DFT results

formula & case & theory & remark & C_Q (e²qQ/h) of ⁶⁷Zn [MHz] \\
\hline
amorphous InGaZnO4 & Zn atom (bonded to 6 O; to 5 O without the defect; 3.22 Å from the defect) at an O vacancy holding one H (charge +1; as H on metal; the missing O was bonded to 1 In, 1 Ga and 2 Zn; nearest metals Ga at 1.9 Å, Zn at 2.3 Å, Zn at 2.4 Å, In at 2.5 Å and Zn at 3.2 Å) & LAK on r²SCAN geometries & such values missed their lab check; a learned potential made the glass & -11.5 \\